Relaxed structures from a DFT study of the reaction Ga(C2H5)3(g) + H* → Ga(C2H5)2* + C2H6(g) (exchange with a surface group; the molecule's C atom bonds to the surface group's H atom, and the rest of the molecule stays on the surface) at a surface P atom on H-covered In0.5Ga0.5P(001)-2×2

They can include metastable forms and reference structures, such as a clean host or a free molecule. Learned potentials proposed many of the starting structures, and made any amorphous part.

A slab (C6Ga13H31In12P32), relaxed in r2SCAN+rVV10 with the first 28 atoms held:
94
Lattice="11.3226 0 0 0 11.3226 0 0 0 27.5" pbc="T T F"
H 0.646 0.646 6
H 6.308 0.646 6
H 2.184 2.184 6
H 7.846 2.184 6
H 5.015 5.015 6
H 10.676 5.015 6
H 0.646 6.308 6
H 6.308 6.308 6
H 2.184 7.846 6
H 7.846 7.846 6
H 5.015 10.676 6
H 10.676 10.676 6
P 1.415 1.415 6.929
P 7.077 1.415 6.929
P 4.246 4.246 6.929
P 9.907 4.246 6.929
P 1.415 7.077 6.929
P 7.077 7.077 6.929
P 4.246 9.907 6.929
P 9.907 9.907 6.929
Ga 2.831 0 8.344
In 8.492 0 8.344
Ga 0 2.831 8.344
Ga 5.661 2.831 8.344
In 2.831 5.661 8.344
Ga 8.492 5.661 8.344
In 0 8.492 8.344
In 5.661 8.492 8.344
P 4.235 1.457 9.659
P 1.405 4.13 9.733
P 7.235 4.104 9.652
P 9.934 1.561 9.812
P 9.795 7.075 9.765
P 4.152 7.181 9.824
P 1.476 10.019 9.767
P 7.121 9.901 9.851
Ga 0.033 0.095 11.008
Ga 2.85 2.803 11.007
In 5.744 5.635 10.99
Ga 8.582 8.596 11.089
In 5.693 0.09 11.321
Ga 8.55 2.889 11.288
In 11.321 5.631 11.254
In 2.839 8.63 11.433
P 1.508 1.386 12.297
P 4.222 4.161 12.332
P 7.154 7.232 12.334
P 9.983 10.01 12.318
P 7.181 1.571 12.826
P 9.84 4.247 12.788
P 1.458 7.014 12.881
P 4.371 9.942 12.975
Ga 5.457 2.963 13.934
Ga 3.089 5.551 13.861
Ga 5.847 8.343 13.911
Ga 8.761 11.305 13.88
In 0.098 2.647 13.989
In 8.476 5.98 14.081
In 11.145 8.588 14.141
In 2.85 0.288 14.176
P 7.719 9.383 15.031
P 2.249 3.683 15.15
P 6.321 4.934 15.071
P 4.813 6.569 15.132
P 0.671 10.735 15.315
P 10.326 0.879 15.451
P 3.864 2.178 15.525
P 9.226 7.845 15.653
H 2.062 8.281 16.063
H 4.605 9.768 16.112
H 1.48 6.64 16.336
H 7.305 9.844 16.302
H 6.451 4.615 16.443
H 1.974 4.117 16.468
H 0.9 10.432 16.675
C 1.979 7.488 16.822
C 4.48 9.909 17.194
Ga 3.847 7.028 17.417
H 3.429 10.169 17.353
H 5.068 10.793 17.467
H 4.167 4.482 17.711
H 0.149 8.291 17.76
H 5.941 8.451 17.866
C 1.163 7.971 18.024
C 4.869 8.652 17.969
C 4.18 5.333 18.402
H 6.352 5.555 18.534
H 1.652 8.812 18.525
H 1.061 7.178 18.769
H 4.704 8.814 19.041
H 3.34 5.164 19.086
C 5.493 5.361 19.185
H 5.691 4.421 19.71
H 5.493 6.158 19.932

A slab (C6Ga13H31In12P32), relaxed in r2SCAN+rVV10 with the first 28 atoms held:
94
Lattice="11.3226 0 0 0 11.3226 0 0 0 27.5" pbc="T T F"
H 0.646 0.646 6
H 6.308 0.646 6
H 2.184 2.184 6
H 7.846 2.184 6
H 5.015 5.015 6
H 10.676 5.015 6
H 0.646 6.308 6
H 6.308 6.308 6
H 2.184 7.846 6
H 7.846 7.846 6
H 5.015 10.676 6
H 10.676 10.676 6
P 1.415 1.415 6.929
P 7.077 1.415 6.929
P 4.246 4.246 6.929
P 9.907 4.246 6.929
P 1.415 7.077 6.929
P 7.077 7.077 6.929
P 4.246 9.907 6.929
P 9.907 9.907 6.929
Ga 2.831 0 8.344
In 8.492 0 8.344
Ga 0 2.831 8.344
Ga 5.661 2.831 8.344
In 2.831 5.661 8.344
Ga 8.492 5.661 8.344
In 0 8.492 8.344
In 5.661 8.492 8.344
P 4.235 1.46 9.663
P 1.405 4.131 9.735
P 7.234 4.105 9.651
P 9.932 1.562 9.809
P 9.795 7.074 9.768
P 4.153 7.18 9.822
P 1.478 10.015 9.765
P 7.122 9.9 9.851
Ga 0.033 0.093 10.997
Ga 2.854 2.811 11.013
In 5.745 5.637 10.991
Ga 8.579 8.592 11.092
In 5.694 0.088 11.322
Ga 8.547 2.89 11.286
In 0.001 5.631 11.258
In 2.841 8.626 11.433
P 1.506 1.383 12.284
P 4.224 4.175 12.343
P 7.15 7.23 12.343
P 9.984 10.011 12.31
P 7.18 1.572 12.825
P 9.837 4.247 12.786
P 1.463 7.014 12.889
P 4.375 9.933 12.973
Ga 5.458 2.966 13.938
Ga 3.093 5.558 13.887
Ga 5.843 8.333 13.929
Ga 8.763 11.304 13.872
In 0.092 2.638 13.974
In 8.476 5.977 14.088
In 11.144 8.591 14.131
In 2.847 0.28 14.159
P 7.726 9.385 15.025
P 2.235 3.673 15.129
P 6.326 4.932 15.094
P 4.816 6.567 15.183
P 0.674 10.732 15.308
P 10.327 0.874 15.445
P 3.851 2.171 15.505
P 9.233 7.848 15.649
H 4.681 9.992 16.002
H 2.109 8.261 16.118
H 7.329 9.863 16.295
H 1.945 4.087 16.449
H 6.47 4.612 16.465
H 1.655 6.615 16.54
H 0.906 10.428 16.668
C 2.1 7.533 16.944
C 4.561 10.15 17.082
H 3.502 10.373 17.247
H 5.115 11.063 17.331
Ga 4.008 7.238 17.506
H 3.908 3.95 17.746
H 6.075 8.742 17.746
H 0.234 8.284 17.847
C 5.003 8.928 17.877
C 1.271 8.057 18.118
H 1.706 8.969 18.539
C 3.697 4.475 18.682
H 2.617 4.643 18.722
H 5.549 5.596 18.712
C 4.471 5.784 18.775
H 1.237 7.325 18.929
H 4.876 9.121 18.949
H 3.944 3.78 19.491
H 4.322 6.237 19.763

A slab (C6Ga13H31In12P32), relaxed in r2SCAN+rVV10 with the first 28 atoms held:
94
Lattice="11.3226 0 0 0 11.3226 0 0 0 27.5" pbc="T T F"
H 0.646 0.646 6
H 6.308 0.646 6
H 2.184 2.184 6
H 7.846 2.184 6
H 5.015 5.015 6
H 10.676 5.015 6
H 0.646 6.308 6
H 6.308 6.308 6
H 2.184 7.846 6
H 7.846 7.846 6
H 5.015 10.676 6
H 10.676 10.676 6
P 1.415 1.415 6.929
P 7.077 1.415 6.929
P 4.246 4.246 6.929
P 9.907 4.246 6.929
P 1.415 7.077 6.929
P 7.077 7.077 6.929
P 4.246 9.907 6.929
P 9.907 9.907 6.929
Ga 2.831 0 8.344
In 8.492 0 8.344
Ga 0 2.831 8.344
Ga 5.661 2.831 8.344
In 2.831 5.661 8.344
Ga 8.492 5.661 8.344
In 0 8.492 8.344
In 5.661 8.492 8.344
P 4.234 1.459 9.657
P 1.403 4.131 9.736
P 7.236 4.104 9.652
P 9.934 1.562 9.812
P 9.794 7.074 9.765
P 4.153 7.18 9.823
P 1.475 10.018 9.766
P 7.122 9.901 9.85
Ga 0.035 0.098 11.006
Ga 2.848 2.8 11.007
In 5.748 5.638 10.99
Ga 8.579 8.591 11.09
In 5.695 0.094 11.316
Ga 8.55 2.89 11.292
In 11.313 5.628 11.259
In 2.844 8.633 11.431
P 1.514 1.378 12.299
P 4.226 4.159 12.327
P 7.156 7.228 12.342
P 9.974 10.017 12.311
P 7.179 1.574 12.829
P 9.834 4.246 12.8
P 1.456 7.017 12.878
P 4.378 9.946 12.965
Ga 3.082 5.543 13.846
Ga 5.458 2.972 13.939
Ga 5.84 8.345 13.909
Ga 8.753 11.302 13.883
In 0.095 2.635 13.986
In 8.466 5.978 14.103
In 11.136 8.595 14.119
In 2.864 0.278 14.186
P 7.719 9.373 15.037
P 2.249 3.672 15.138
P 6.292 4.954 15.098
P 4.778 6.588 15.124
P 0.673 10.731 15.308
P 10.323 0.867 15.451
P 3.868 2.176 15.522
P 9.243 7.848 15.656
H 3.242 9.6 15.995
H 1.573 6.438 16.183
H 7.313 9.833 16.312
H 1.964 4.098 16.454
H 6.417 4.642 16.472
H 4.903 9.707 16.567
H 0.909 10.421 16.666
C 3.891 9.411 16.864
C 1.778 6.927 17.144
H 1.208 7.866 17.115
Ga 3.712 7.452 17.268
H 6.774 7.044 17.561
H 3.37 11.305 17.864
C 3.425 10.23 18.069
H 0.222 5.78 18.193
C 1.275 6.06 18.299
H 1.853 5.136 18.397
H 2.433 9.915 18.412
C 6.335 7.25 18.545
H 4.912 5.61 18.588
C 4.913 6.703 18.655
H 6.356 8.336 18.672
H 4.105 10.097 18.914
H 1.374 6.583 19.254
H 7.014 6.824 19.29
H 4.493 6.938 19.64

A slab (C4Ga13H25In12P32), relaxed in r2SCAN+rVV10 with the first 28 atoms held:
86
Lattice="11.3226 0 0 0 11.3226 0 0 0 27.5" pbc="T T F"
H 0.646 0.646 6
H 6.308 0.646 6
H 2.184 2.184 6
H 7.846 2.184 6
H 5.015 5.015 6
H 10.676 5.015 6
H 0.646 6.308 6
H 6.308 6.308 6
H 2.184 7.846 6
H 7.846 7.846 6
H 5.015 10.676 6
H 10.676 10.676 6
P 1.415 1.415 6.929
P 7.077 1.415 6.929
P 4.246 4.246 6.929
P 9.907 4.246 6.929
P 1.415 7.077 6.929
P 7.077 7.077 6.929
P 4.246 9.907 6.929
P 9.907 9.907 6.929
Ga 2.831 0 8.344
In 8.492 0 8.344
Ga 0 2.831 8.344
Ga 5.661 2.831 8.344
In 2.831 5.661 8.344
Ga 8.492 5.661 8.344
In 0 8.492 8.344
In 5.661 8.492 8.344
P 4.235 1.457 9.66
P 1.404 4.133 9.738
P 7.236 4.103 9.654
P 9.931 1.565 9.807
P 9.796 7.075 9.763
P 4.154 7.178 9.821
P 1.479 10.016 9.765
P 7.112 9.909 9.854
Ga 0.034 0.099 10.989
Ga 2.858 2.808 11.009
In 5.741 5.634 10.995
Ga 8.575 8.593 11.078
In 5.705 0.117 11.337
Ga 8.553 2.889 11.299
In 11.302 5.62 11.262
In 2.846 8.627 11.428
P 1.499 1.392 12.283
P 4.251 4.135 12.342
P 7.176 7.211 12.329
P 9.971 10.024 12.291
P 9.817 4.259 12.805
P 7.181 1.593 12.851
P 1.46 7.01 12.874
P 4.37 9.945 12.975
Ga 3.066 5.505 13.819
Ga 5.881 8.366 13.863
Ga 8.759 11.317 13.862
In 0.071 2.639 13.97
Ga 5.54 3.095 14.03
In 11.096 8.571 14.079
In 2.851 0.312 14.15
In 8.316 5.87 14.154
P 4.884 6.485 15.011
P 7.742 9.375 15.014
P 2.239 3.658 15.136
P 0.677 10.704 15.278
P 10.337 0.853 15.442
P 6.36 4.86 15.448
P 3.864 2.176 15.513
P 9.223 7.814 15.614
H 1.811 8.162 16.185
H 7.332 9.855 16.28
H 1.942 4.106 16.446
H 1.642 6.489 16.634
H 4.928 10.149 16.564
H 0.906 10.396 16.641
C 2.039 7.444 16.99
Ga 4.005 7.405 16.965
C 4.79 9.995 17.64
H 6.19 8.337 17.913
H 3.751 10.251 17.866
C 5.134 8.559 18.073
H 5.418 10.734 18.144
H 0.299 8.008 18.172
C 1.378 7.878 18.295
H 1.783 8.825 18.661
H 1.532 7.138 19.083
H 4.924 8.422 19.136
